PBEsol predicts that LiMgP (R-3m) has a bulk modulus of 51 GPa.
Stillinger-Weber (force field) gives Cd3Zn2Se4Te (Cm) a bulk modulus of 58 GPa.